Calculated properties

At the HISS level, a film with its surfaces parallel to the (010) planes of rubidium silver chloride RbAg2Cl3 (about 8 Å thick, orientation given in the ordered crystal's axes, with gold in place of the outermost silver) shows an E_vac − E_VBM of 6.17 eV.
According to PET-OMat-S (machine-learned potential), GeSi3C3Sn [Amm2, no. 38] has an incompressibility of 131 GPa.
According to HSE06+D3, diphosphorus trisulfide [P21/c, no. 14] has an average nearest-neighbor distance around S (CN = 2) of 2.118 Å.
At the PET-OMAD-S (machine-learned potential) level, the rubidium lanthanum chloride Rb3LaCl6 [C2/m, no. 12] shows an incompressibility of 15 GPa.
At the rMS-RPBEl level, the Sb_Ti× defect in titanium vanadium antimonide TiV5Sb2 [P-4m2, no. 115] (simulation box of 32 atoms) shows an average DOS within approximately ±0.4 eV of the Fermi level of 0.851 states/eV per atom.
According to HISS+SOC, 2H-barium nickelate has a G_VRH of 28.90 GPa, a polycrystalline Young's modulus (Hill) of 79.38 GPa, a single-crystal elastic constant C11 of 181.7 GPa, a single-crystal elastic constant C12 of 69.42 GPa, a single-crystal elastic constant C13 of 34.68 GPa and a single-crystal elastic constant C33 of 314.5 GPa.
At the HSE12s level, the (010) surface of Sr2CaAu [Pnma] (20.6 Å film) shows a work function φ of 2.58 eV.
According to r2SCAN, the v_Hf× defect (site 1 of 3) in hafnium carbide Hf6C5 [R-3m, no. 166] (simulation box of 33 atoms) has an average DOS within approximately ±0.4 eV of the Fermi level of 0.318 states/eV per atom.
According to LDA, Co6NiPd intermetallic [Pmm2, no. 25] has a total magnetic moment per atom of 1.28 μB/atom.
At the r2SCAN level, BaLaNO [Pmc21] shows a cell parameter a of 4.342 Å, a b of 7.519 Å and a unit-cell parameter c of 5.768 Å.
According to SevenNet-l3i5 (machine-learned potential), the lanthanum yttrium bismuth antimonide La4Y4BiSb3 [I4mm, no. 107] has a G_VRH of 15.64 GPa, a polycrystalline Young's modulus (Hill) of 43.05 GPa, a maximum zone-centre vibrational frequency of the computational cell of 157.7 1/cm, a mixing enthalpy with respect to P4/nmm LaYBi and P4/nmm LaYSb of 0.782 meV atom⁻¹, a ν (Hill average) of 0.376 and a polycrystalline P-wave velocity of 3.463 km/s.
According to r2SCAN, the (10-10) surface plane of zirconium chromium germanide ZrCrGe [P-62m, no. 189] (5.8 Å thin film) has a total magnetic moment per atom of 0.89 μB/atom.
At the HSE06 level, Hf4C2AsTe [P-6m2] shows a calculated VBM–CBM gap of 0.00 eV.
At the BEEF-vdW level, Sc3RhNi2Sn3 intermetallic [P-62m, no. 189] (remark: doubtful: it includes the strain energy of another functional's geometry) shows a formation enthalpy of -0.67 eV per atom.
According to r2SCAN, the v_Pb× defect (site 1 of 4) in Pb6SeTe5 [Pmmm, no. 47] (simulation box of 24 atoms) has a mean radial displacement of the defect's first coordination shell (positive outward) of 0.048 Å and a largest host-atom relaxation distance of 0.264 Å.
According to r2SCAN, Si substituting for Ga (site 1 of 7) in Ga7P2Sb5 [Cm] (1 in 21) has a substitution energy of 1.20 eV.
According to PBEsol, a neutral Li interstitial in Sc2PAs [R-3m] (28-atom cell) has an average DOS within approximately ±0.4 eV of the Fermi level of 0.161 states/eV per atom.
According to PBEsol, Ta4Pt4AlIn3 intermetallic [P-43m, no. 215] has an orientationally averaged effective hole mass (harmonic average) of 0.216 m_e, a G_VRH of 74.54 GPa, a polycrystalline Young's modulus (Hill) of 196.4 GPa, a maximum zone-centre vibrational frequency of the computational cell of 300.0 1/cm, a mixing enthalpy with respect to F-43m TaPtAl and F-43m TaPtIn of 0.614 meV atom⁻¹ and a ν (Hill average) of 0.318.
According to WC, Co3Ga intermetallic [Fm-3m, no. 225] has an average DOS within approximately ±0.4 eV of the Fermi level of 1.225 states/eV per atom, a spin polarization P close to the Fermi level of -65.10 % and a largest on-site spin moment of 1.671 μB.
According to HSE06, the Rh_Cu defect in delafossite ScCuO2 [R-3m, no. 166] (1 out of 13) (remark: doubtful: it includes the strain energy of another functional's geometry) has a substitution energy of 2.03 eV.
At the SevenNet-l3i5 (machine-learned potential) level, NbPtAu intermetallic [Cmcm, no. 63] shows an atomic volume of 17.0 A^3/atom.
At the LDA level, wurtzite aluminum arsenide shows an electron effective mass m* of 0.29 m_e. When AlAs (F-43m) is measured, the electron mass is 0.71 m_e (low temperature).
At the PBEsol level, the Cr_W defect in hafnium tantalum tungsten carbide Hf2Ta2WC5 [R-3m, no. 166] (1 out of 4) (remark: doubtful) shows a substitution energy of 0.20 eV.
According to PBEsol+D3, the Bi_Se defect in CuAlSeTe [I212121, no. 24] (1 out of 8) (remark: doubtful: it includes the strain energy of another functional's geometry) has a substitution energy of 2.20 eV.
At the PBEsol level, Co3CuAu5In6 intermetallic [Cm, no. 8] (dopants close together) shows an average DOS within approximately ±0.4 eV of the Fermi level of 0.773 states/eV per atom, a spin polarization P close to the Fermi level of -39.36 %, a largest on-site spin moment of 1.021 μB and a pairwise interaction energy ΔE_int (positive = repulsive) of 0.084 eV.
At the HISS level, a free-standing 2D crystal of ScClI2 [C2/m, no. 12] (1-layer-thick film) shows an E_vac − E_VBM of 7.43 eV.
According to PBEsol, Cd substituting for Ga in Ba2Au6ZnGa [R-3m] (1 in 4) has an average DOS within approximately ±0.4 eV of the Fermi level of 0.399 states/eV per atom.
At the mBEEF level, the (010) surface plane of WCoPt intermetallic [Imm2, no. 44] (9.2 Å thin film) shows a total magnetic moment per atom of 0.40 μB/atom.
According to r2SCAN, a (111) film of Mg3Ga (about 12 Å thick) has a work function φ of 3.81 eV.
According to r2SCAN, the (010) surface plane of Ga2AlP2Sb [Cm, no. 8] (8.0 Å thin film) has a calculated E_g (direct) of 1.444 eV.
At the HISS level, the barium lead fluoride Ba2PbF6 [Immm, no. 71] shows a calculated VBM–CBM gap of 6.94 eV.
According to r2SCAN, CaMgAl intermetallic [P-62m, no. 189] (remark: doubtful: the k-mesh, or the interpolation on it, may be too coarse) has a cell parameter a of 8.058 Å and a unit-cell parameter c of 4.098 Å.